Calculated properties

| Formula | Symmetry | System | Method | Calculated smallest valence-to-conduction band gap at the same k-point [eV] |
|---|---|---|---|---|
| Al$_5$PAsSb$_3$ | Imm2, no. 44 | (010) surface plane, 4.2 Å thick film | HSE12 | 1.988 |
| InPbClI$_2$ | Cmcm, no. 63 | - | rVV10 | 2.058 |
| Na$_2$TiO$_3$ | - | (001) slab, thickness ~8 Å, Li replacing the outermost Na atoms | MGGAC | 4.237 |
| CaPS$_3$ | C2/m, no. 12 | free-standing 2D crystal, 1L | MS-B86bl | 3.087 |